First-principles data

Within LDA+U, ZnBi2TiO6 [R3] (remark: doubtful) is found to have a hole mass (harmonic mean over directions) of 1.549 m_e.